Calculated properties

At the r2SCAN shifted to the HSE06 gap+SOC level, monoclinic CaH2At2 (space group C2/m) shows a direct absorption onset at α = 1 μm⁻¹ of 3.69 eV, a calculated onset energy in excess of the band gap Eg of 0.23 eV, a direct absorption onset at α = 10 μm⁻¹ of 4.03 eV, an optical absorption coefficient for vertical transitions at a wavelength of 589 nm of 0.00 per μm and a maximum theoretical PV efficiency for a 0.5-micrometer-thick absorber (direct absorption only) of 0.5 %.
At the r2SCAN shifted to the HSE06 gap level, rhombohedral strontium zirconate (space group R-3) shows a direct absorption onset at α = 1 μm⁻¹ of 6.45 eV, a calculated onset energy in excess of the band gap Eg of 0.12 eV, a direct absorption onset at α = 10 μm⁻¹ of 6.62 eV, an optical absorption coefficient for vertical transitions at a wavelength of 589 nm of 0.00 per μm and a maximum theoretical PV efficiency for a 0.5-micrometer-thick absorber (direct absorption only) of 0.0 %.
At the r2SCAN shifted to the HSE06 gap level, Pb2CdTeO6 (space group C2/c) shows a direct absorption onset at α = 1 μm⁻¹ of 3.97 eV, a calculated onset energy in excess of the band gap Eg of 0.76 eV, a direct absorption onset at α = 10 μm⁻¹ of 4.16 eV, an optical absorption coefficient for vertical transitions at a wavelength of 589 nm of 0.00 per μm and a maximum theoretical PV efficiency for a 0.5-micrometer-thick absorber (direct absorption only) of 0.1 %.
According to r2SCAN+rVV10 shifted to the HSE06 gap, triclinic C11H13ClN2O (space group P-1) has a direct absorption onset at α = 1 μm⁻¹ of 4.12 eV, a calculated onset energy in excess of the band gap Eg of 0.15 eV, a direct absorption onset at α = 10 μm⁻¹ of 4.21 eV, an optical absorption coefficient for vertical transitions at a wavelength of 589 nm of 0.00 per μm and a maximum theoretical PV efficiency for a 0.5-micrometer-thick absorber (direct absorption only) of 0.0 %.
At the r2SCAN+U shifted to the HSE06 gap level, CaNi2F6 (space group P-31m) shows a direct absorption onset at α = 1 μm⁻¹ of 6.47 eV, a calculated onset energy in excess of the band gap Eg of 0.09 eV, a direct absorption onset at α = 10 μm⁻¹ of 8.24 eV, an optical absorption coefficient for vertical transitions at a wavelength of 589 nm of 0.00 per μm and a maximum theoretical PV efficiency for a 0.5-micrometer-thick absorber (direct absorption only) of 0.0 %.
At the r2SCAN+U shifted to the HSE06 gap level, Mg2ZnNiO4 (space group P2/m) shows a direct absorption onset at α = 1 μm⁻¹ of 5.12 eV, a calculated onset energy in excess of the band gap Eg of 0.46 eV, a direct absorption onset at α = 10 μm⁻¹ of 5.51 eV, an optical absorption coefficient for vertical transitions at a wavelength of 589 nm of 0.00 per μm and a maximum theoretical PV efficiency for a 0.5-micrometer-thick absorber (direct absorption only) of 0.0 %.
According to r2SCAN+rVV10 shifted to the HSE06 gap, tetragonal Fr2PtH4 (francium platinum hydride) (space group I4/mmm) has a direct absorption onset at α = 1 μm⁻¹ of 3.47 eV, a calculated onset energy in excess of the band gap Eg of 0.27 eV, a direct absorption onset at α = 10 μm⁻¹ of 4.02 eV, an optical absorption coefficient for vertical transitions at a wavelength of 589 nm of 0.00 per μm and a maximum theoretical PV efficiency for a 0.5-micrometer-thick absorber (direct absorption only) of 1.2 %.
At the r2SCAN+rVV10 shifted to the HSE06 gap level, triclinic C13H16N2O6 (space group P-1) shows a direct absorption onset at α = 1 μm⁻¹ of 4.56 eV, a calculated onset energy in excess of the band gap Eg of 0.09 eV, a direct absorption onset at α = 10 μm⁻¹ of 4.69 eV, an optical absorption coefficient for vertical transitions at a wavelength of 589 nm of 0.00 per μm and a maximum theoretical PV efficiency for a 0.5-micrometer-thick absorber (direct absorption only) of 0.0 %.
At the r2SCAN+U+rVV10 shifted to the HSE06 gap level, MnF2·2H2O (space group C2/m) shows a direct absorption onset at α = 1 μm⁻¹ of 6.22 eV, a calculated onset energy in excess of the band gap Eg of 1.08 eV, a direct absorption onset at α = 10 μm⁻¹ of 8.42 eV, an optical absorption coefficient for vertical transitions at a wavelength of 589 nm of 0.00 per μm and a maximum theoretical PV efficiency for a 0.5-micrometer-thick absorber (direct absorption only) of 0.0 %.
According to r2SCAN shifted to the HSE06 gap, monoclinic YTiF7 (yttrium titanium fluoride) (space group P21/c) has a direct absorption onset at α = 1 μm⁻¹ of 6.64 eV, a calculated onset energy in excess of the band gap Eg of 0.05 eV, a direct absorption onset at α = 10 μm⁻¹ of 6.74 eV, an optical absorption coefficient for vertical transitions at a wavelength of 589 nm of 0.00 per μm and a maximum theoretical PV efficiency for a 0.5-micrometer-thick absorber (direct absorption only) of 0.0 %.
At the r2SCAN shifted to the HSE06 gap level, monoclinic Cu2PO4F (space group C2/c) shows a direct absorption onset at α = 1 μm⁻¹ of 3.97 eV, a calculated onset energy in excess of the band gap Eg of 0.01 eV, a direct absorption onset at α = 10 μm⁻¹ of 4.16 eV, an optical absorption coefficient for vertical transitions at a wavelength of 589 nm of 0.00 per μm and a maximum theoretical PV efficiency for a 0.5-micrometer-thick absorber (direct absorption only) of 0.0 %.
According to r2SCAN+rVV10 shifted to the HSE06 gap, monoclinic C13H9BrF5N (space group Pc) has a direct absorption onset at α = 1 μm⁻¹ of 4.98 eV, a calculated onset energy in excess of the band gap Eg of 0.11 eV, a direct absorption onset at α = 10 μm⁻¹ of 5.31 eV, an optical absorption coefficient for vertical transitions at a wavelength of 589 nm of 0.00 per μm and a maximum theoretical PV efficiency for a 0.5-micrometer-thick absorber (direct absorption only) of 0.0 %.
According to r2SCAN shifted to the HSE06 gap, tetragonal TlSr2Nb3O10 (thallium strontium niobium oxide) (space group P4/mmm) has a direct absorption onset at α = 1 μm⁻¹ of 4.01 eV, a calculated onset energy in excess of the band gap Eg of 1.23 eV, a direct absorption onset at α = 10 μm⁻¹ of 5.03 eV, an optical absorption coefficient for vertical transitions at a wavelength of 589 nm of 0.00 per μm and a maximum theoretical PV efficiency for a 0.5-micrometer-thick absorber (direct absorption only) of 0.0 %.
At the r2SCAN shifted to the HSE06 gap level, tetragonal zirconium germanate (space group I41/a) shows a direct absorption onset at α = 1 μm⁻¹ of 6.03 eV, a calculated onset energy in excess of the band gap Eg of 0.25 eV, a direct absorption onset at α = 10 μm⁻¹ of 6.14 eV, an optical absorption coefficient for vertical transitions at a wavelength of 589 nm of 0.00 per μm and a maximum theoretical PV efficiency for a 0.5-micrometer-thick absorber (direct absorption only) of 0.0 %.
At the r2SCAN+U shifted to the HSE06 gap level, fresnoite-type VBa2Si2O8 shows a direct absorption onset at α = 1 μm⁻¹ of 5.39 eV, a calculated onset energy in excess of the band gap Eg of 1.26 eV, a direct absorption onset at α = 10 μm⁻¹ of 7.02 eV, an optical absorption coefficient for vertical transitions at a wavelength of 589 nm of 0.00 per μm and a maximum theoretical PV efficiency for a 0.5-micrometer-thick absorber (direct absorption only) of 0.0 %.
According to r2SCAN+rVV10 shifted to the HSE06 gap, rhombohedral HfP2S6 (space group R3) has a direct absorption onset at α = 1 μm⁻¹ of 2.96 eV, a calculated onset energy in excess of the band gap Eg of 0.04 eV, a direct absorption onset at α = 10 μm⁻¹ of 3.42 eV, an optical absorption coefficient for vertical transitions at a wavelength of 589 nm of 0.00 per μm and a maximum theoretical PV efficiency for a 0.5-micrometer-thick absorber (direct absorption only) of 4.8 %.
At the r2SCAN+rVV10 shifted to the HSE06 gap level, tetragonal C9H8N2S (space group P43) shows a direct absorption onset at α = 1 μm⁻¹ of 3.58 eV, a calculated onset energy in excess of the band gap Eg of 0.02 eV, a direct absorption onset at α = 10 μm⁻¹ of 3.59 eV, an optical absorption coefficient for vertical transitions at a wavelength of 589 nm of 0.00 per μm and a maximum theoretical PV efficiency for a 0.5-micrometer-thick absorber (direct absorption only) of 1.0 %.
At the r2SCAN shifted to the HSE06 gap+SOC level, trigonal Rb3CaPb2Cl9 (rubidium calcium lead chloride) (space group P-3m1) shows a direct absorption onset at α = 1 μm⁻¹ of 3.18 eV, a calculated onset energy in excess of the band gap Eg of 0.02 eV, a direct absorption onset at α = 10 μm⁻¹ of 3.99 eV, an optical absorption coefficient for vertical transitions at a wavelength of 589 nm of 0.00 per μm and a maximum theoretical PV efficiency for a 0.5-micrometer-thick absorber (direct absorption only) of 2.8 %.
According to r2SCAN shifted to the HSE06 gap, triclinic Ba2Ti11O24 (barium titanium oxide) (space group P1) has a direct absorption onset at α = 1 μm⁻¹ of 4.41 eV, a calculated onset energy in excess of the band gap Eg of 0.05 eV, a direct absorption onset at α = 10 μm⁻¹ of 4.69 eV, an optical absorption coefficient for vertical transitions at a wavelength of 589 nm of 0.00 per μm and a maximum theoretical PV efficiency for a 0.5-micrometer-thick absorber (direct absorption only) of 0.0 %.
According to r2SCAN+rVV10 shifted to the HSE06 gap, triclinic C6H14MgN8O14 (space group P-1) has a direct absorption onset at α = 1 μm⁻¹ of 3.46 eV, a calculated onset energy in excess of the band gap Eg of 0.08 eV, a direct absorption onset at α = 10 μm⁻¹ of 3.64 eV, an optical absorption coefficient for vertical transitions at a wavelength of 589 nm of 0.00 per μm and a maximum theoretical PV efficiency for a 0.5-micrometer-thick absorber (direct absorption only) of 1.4 %.
According to r2SCAN+rVV10 shifted to the HSE06 gap, Rb2CaH2Cl2 (space group I4/mmm) has a direct absorption onset at α = 1 μm⁻¹ of 5.02 eV, a calculated onset energy in excess of the band gap Eg of 0.01 eV, a direct absorption onset at α = 10 μm⁻¹ of 5.90 eV, an optical absorption coefficient for vertical transitions at a wavelength of 589 nm of 0.00 per μm and a maximum theoretical PV efficiency for a 0.5-micrometer-thick absorber (direct absorption only) of 0.0 %.
According to r2SCAN shifted to the HSE06 gap, alpha-CsHF2 (space group I4/mcm) has a direct absorption onset at α = 1 μm⁻¹ of 8.96 eV, a calculated onset energy in excess of the band gap Eg of 0.34 eV, a direct absorption onset at α = 10 μm⁻¹ of 10.20 eV, an optical absorption coefficient for vertical transitions at a wavelength of 589 nm of 0.00 per μm and a maximum theoretical PV efficiency for a 0.5-micrometer-thick absorber (direct absorption only) of 0.0 %.
According to r2SCAN+rVV10 shifted to the HSE06 gap, Rb3GeS3 (space group C2/m) has a direct absorption onset at α = 1 μm⁻¹ of 3.41 eV, a calculated onset energy in excess of the band gap Eg of 0.07 eV, a direct absorption onset at α = 10 μm⁻¹ of 3.65 eV, an optical absorption coefficient for vertical transitions at a wavelength of 589 nm of 0.00 per μm and a maximum theoretical PV efficiency for a 0.5-micrometer-thick absorber (direct absorption only) of 1.6 %.
At the r2SCAN shifted to the HSE06 gap level, Li2GaH5 (space group I41/amd) shows a direct absorption onset at α = 1 μm⁻¹ of 4.79 eV, a calculated onset energy in excess of the band gap Eg of 0.17 eV, a direct absorption onset at α = 10 μm⁻¹ of 4.99 eV, an optical absorption coefficient for vertical transitions at a wavelength of 589 nm of 0.00 per μm and a maximum theoretical PV efficiency for a 0.5-micrometer-thick absorber (direct absorption only) of 0.0 %.
According to r2SCAN+rVV10 shifted to the HSE06 gap, tetragonal Rb2TlCaBr5 (rubidium thallium calcium bromide) (space group P4/mmm) has a direct absorption onset at α = 1 μm⁻¹ of 4.22 eV, a calculated onset energy in excess of the band gap Eg of 0.02 eV, a direct absorption onset at α = 10 μm⁻¹ of 4.64 eV, an optical absorption coefficient for vertical transitions at a wavelength of 589 nm of 0.00 per μm and a maximum theoretical PV efficiency for a 0.5-micrometer-thick absorber (direct absorption only) of 0.0 %.
At the r2SCAN+rVV10 shifted to the HSE06 gap level, monoclinic KLiPbCl4 (potassium lithium lead chloride) (space group P21/m) shows a direct absorption onset at α = 1 μm⁻¹ of 5.02 eV, a calculated onset energy in excess of the band gap Eg of 0.12 eV, a direct absorption onset at α = 10 μm⁻¹ of 5.15 eV, an optical absorption coefficient for vertical transitions at a wavelength of 589 nm of 0.00 per μm and a maximum theoretical PV efficiency for a 0.5-micrometer-thick absorber (direct absorption only) of 0.0 %.
At the r2SCAN+U+rVV10 shifted to the HSE06 gap level, triclinic SrIn2CrBr6 (strontium indium chromium bromide) (space group P-1) shows a direct absorption onset at α = 1 μm⁻¹ of 4.22 eV, a calculated onset energy in excess of the band gap Eg of 1.35 eV, a direct absorption onset at α = 10 μm⁻¹ of 5.01 eV, an optical absorption coefficient for vertical transitions at a wavelength of 589 nm of 0.00 per μm and a maximum theoretical PV efficiency for a 0.5-micrometer-thick absorber (direct absorption only) of 1.6 %.
According to r2SCAN+rVV10 shifted to the HSE06 gap, monoclinic C16H12CuN4O4 (space group C2/c) has a direct absorption onset at α = 1 μm⁻¹ of 3.54 eV, a calculated onset energy in excess of the band gap Eg of 0.04 eV, a direct absorption onset at α = 10 μm⁻¹ of 5.60 eV, an optical absorption coefficient for vertical transitions at a wavelength of 589 nm of 0.00 per μm and a maximum theoretical PV efficiency for a 0.5-micrometer-thick absorber (direct absorption only) of 0.9 %.
At the r2SCAN+rVV10 shifted to the HSE06 gap level, monoclinic C12H16N4O6S (space group P21) shows a direct absorption onset at α = 1 μm⁻¹ of 4.37 eV, a calculated onset energy in excess of the band gap Eg of 0.03 eV, a direct absorption onset at α = 10 μm⁻¹ of 4.37 eV, an optical absorption coefficient for vertical transitions at a wavelength of 589 nm of 0.00 per μm and a maximum theoretical PV efficiency for a 0.5-micrometer-thick absorber (direct absorption only) of 0.0 %.
According to r2SCAN+rVV10 shifted to the HSE06 gap, monoclinic CsSrNbS4 (cesium strontium niobium sulfide) (space group P21/m) has a direct absorption onset at α = 1 μm⁻¹ of 3.42 eV, a calculated onset energy in excess of the band gap Eg of 0.31 eV, a direct absorption onset at α = 10 μm⁻¹ of 3.55 eV, an optical absorption coefficient for vertical transitions at a wavelength of 589 nm of 0.00 per μm and a maximum theoretical PV efficiency for a 0.5-micrometer-thick absorber (direct absorption only) of 1.6 %.
According to r2SCAN shifted to the HSE06 gap, monoclinic GaS2BrO8 (space group C2/m) has a direct absorption onset at α = 1 μm⁻¹ of 5.51 eV, a calculated onset energy in excess of the band gap Eg of 1.52 eV, a direct absorption onset at α = 10 μm⁻¹ of 5.65 eV, an optical absorption coefficient for vertical transitions at a wavelength of 589 nm of 0.00 per μm and a maximum theoretical PV efficiency for a 0.5-micrometer-thick absorber (direct absorption only) of 0.0 %.
According to r2SCAN shifted to the HSE06 gap+SOC, rhombohedral CaPb2Br6 (calcium lead bromide) (space group R-3m) has a direct absorption onset at α = 1 μm⁻¹ of 3.01 eV, a calculated onset energy in excess of the band gap Eg of 0.06 eV, a direct absorption onset at α = 10 μm⁻¹ of 3.57 eV, an optical absorption coefficient for vertical transitions at a wavelength of 589 nm of 0.00 per μm and a maximum theoretical PV efficiency for a 0.5-micrometer-thick absorber (direct absorption only) of 4.4 %.